Calculated properties

The reaction Ga(C2H5)3(g) → Ga(C2H5)2* + C2H5* (dissociative adsorption; the two halves go to facing atoms of two dimer rows) at whichever two nearby dimer atoms give the lowest path (bare Si and bare Si) on clean Si(001) 2×1 (2.36 nm² cell) was studied in r²SCAN+rVV10, where its zero-point correction to the adsorption energy before reaction equals 0.01 eV.